Computed values

compound & case & functional & remark & result \\
\hline
a-InGaZnO$_{4}$ model prepared by cooling at 3 K/ps & In atom (bonded to 6 O at 2.12 to 2.24 Å), pristine, quenched model 4 & r2SCAN with semicore states & such values missed their lab check, which had only other elements; a learned potential made the glass & C_Q (e²qQ/h) of ¹¹⁵In 107 MHz \\
amorphous InGaZnO_x (In/Ga/Zn molar ratio 4/2/3) & In atom (bonded to 4 O; to 5 O without the defect; 2.07 Å from the defect) at an O vacancy (charge 0; the missing O was bonded to 1 In, 1 Ga and 1 Zn; nearest metals Ga at 1.5 Å, Zn at 1.6 Å, In at 2.1 Å, In at 3.2 Å and In at 3.4 Å) & HSE06 on r2SCAN geometries & such values missed their lab check, which had only other elements; a learned potential made the glass & C_Q (e²qQ/h) of ¹¹⁵In -317 MHz \\
amorphous InGaZnO_x (In/Ga/Zn molar ratio 3/1/2) & In atom (neighbours O at 2.09, 2.13, 2.30 and 2.34 Å; H at 1.74 Å; nearest metal Ga at 3.07 Å; 1.74 Å from the defect) at interstitial H (charge -1; as H on metal; nearest metals In at 1.7 Å, Ga at 2.9 Å, In at 3.0 Å, In at 3.4 Å and In at 3.4 Å) & r2SCAN & such values missed their lab check, which had only other elements; a learned potential made the glass; usually not the lowest form at this charge; the sign means little, as η is near 1 & C_Q (e²qQ/h) of ¹¹⁵In 418 MHz; electric-field-gradient (EFG) asymmetry η 0.92 \\
amorphous InGaZnO_x (In/Ga/Zn molar ratio 1/2/1) & In atom (bonded to 5 O at 2.08 to 2.18 Å), pristine, quenched model 3 & r2SCAN & such values missed their lab check, which had only other elements; a learned potential made the glass & C_Q (e²qQ/h) of ¹¹⁵In 288 MHz; electric-field-gradient (EFG) asymmetry η 0.39 \\
amorphous In-Ga-Zn oxide (In:Ga:Zn = 2:1:1) & In atom (with a share of the trapped electrons; neighbours O at 2.05, 2.12 and 2.16 Å; nearest metal Ga at 2.69 Å; 1.92 Å from the defect) at an O vacancy (charge 0; the missing O was bonded to 1 In, 1 Ga and 1 Zn; nearest metals Ga at 1.5 Å, In at 1.9 Å, Zn at 2.5 Å, Ga at 3.4 Å and Zn at 3.5 Å) & HSE06 on r2SCAN geometries & such values missed their lab check, which had only other elements; a learned potential made the glass; the sign means little, as η is near 1 & C_Q (e²qQ/h) of ¹¹⁵In -197 MHz; electric-field-gradient (EFG) asymmetry η 0.98 \\
In$_{2}$O$_{3}$ with an amorphous structure & In atom (bonded to 4 O and 2 H; to 6 O without the defect; 1.84 Å from the defect) at an O vacancy holding two H (charge 0; as two H on metals; the missing O was bonded to 4 In; nearest metals In at 1.8 Å, In at 2.4 Å, In at 2.5 Å, In at 3.1 Å and In at 3.7 Å) & LAK on r2SCAN geometries & such values missed their lab check, which had only other elements; a learned potential made the glass & C_Q (e²qQ/h) of ¹¹⁵In -237 MHz \\
amorphous InGaZnO_x (In/Ga/Zn molar ratio 2/1/2) & In atom (bonded to 5 O; to 6 O without the defect; 3.62 Å from the defect) at an O vacancy holding one H (charge -1; as H on metal; the missing O was bonded to 2 In and 2 Zn; nearest metals In at 2.2 Å, In at 2.2 Å, Zn at 2.5 Å, Zn at 2.9 Å and Zn at 3.0 Å) & LAK on r2SCAN geometries & such values missed their lab check, which had only other elements; a learned potential made the glass; it may ionize in a larger cell; metals trap two of the electrons, and in HSE06 such forms are almost never as stable as charge +1; includes a lasting rearrangement of the glass; the sign means little, as η is near 1 & C_Q (e²qQ/h) of ¹¹⁵In 306 MHz \\
a-In-Zn-O (cation ratio In:Zn = 1:2) & In atom (neighbours O at 2.03, 2.12, 2.18 and 2.24 Å; H at 1.86 Å; nearest metal Zn at 2.83 Å; 1.86 Å from the defect) at an O vacancy holding one H (charge +1; as H on metal; the missing O was bonded to 4 In; nearest metals In at 1.9 Å, In at 2.2 Å, In at 2.5 Å, Zn at 2.9 Å and In at 2.9 Å) & r2SCAN & such values missed their lab check, which had only other elements; a learned potential made the glass & C_Q (e²qQ/h) of ¹¹⁵In -212 MHz; electric-field-gradient (EFG) asymmetry η 0.62 \\
amorphous InGaZnO_x (In/Ga/Zn molar ratio 5/1/3) & In atom (bonded to 5 O; 3.87 Å from the defect) at an O vacancy holding two H (charge 0; as two H on metals; the missing O was bonded to 2 In and 1 Zn; nearest metals In at 2.1 Å, In at 2.1 Å, Zn at 2.2 Å, In at 3.2 Å and Zn at 3.2 Å) & r2SCAN & such values missed their lab check, which had only other elements; a learned potential made the glass & C_Q (e²qQ/h) of ¹¹⁵In 180 MHz; electric-field-gradient (EFG) asymmetry η 0.31 \\
a-In-Ga-O (cation ratio In:Ga = 1:1) & In atom (bonded to 6 O at 2.07 to 2.65 Å), pristine, quenched model 1 & LAK on r2SCAN geometries & such values missed their lab check, which had only other elements; a learned potential made the glass & C_Q (e²qQ/h) of ¹¹⁵In 232 MHz \\
amorphous InGaZnO_x (In/Ga/Zn molar ratio 4/1/1) & In atom (with a share of the trapped electrons; neighbours O at 2.07, 2.11 and 2.16 Å; nearest metal In at 2.69 Å; 4.13 Å from the defect) at interstitial H (charge -1; as a hydroxyl; nearest metals In at 2.4 Å, In at 2.4 Å, In at 2.5 Å, In at 2.9 Å and Ga at 3.0 Å) & r2SCAN & such values missed their lab check, which had only other elements; a learned potential made the glass; metals trap two of the electrons, and in HSE06 such forms are almost never as stable as charge +1; includes a lasting rearrangement of the glass & C_Q (e²qQ/h) of ¹¹⁵In -286 MHz; electric-field-gradient (EFG) asymmetry η 0.55 \\
amorphous InGaZnO_x (In/Ga/Zn molar ratio 2/2/1) & In atom (bonded to 5 O and 1 H; to 5 O without the defect; 1.92 Å from the defect) at interstitial H (charge -1; as H on metal; nearest metals In at 1.9 Å, In at 1.9 Å, Zn at 3.0 Å, Ga at 3.3 Å and In at 3.4 Å) & LAK on r2SCAN geometries & such values missed their lab check, which had only other elements; a learned potential made the glass; usually not the lowest form at this charge; the sign means little, as η is near 1 & C_Q (e²qQ/h) of ¹¹⁵In -172 MHz \\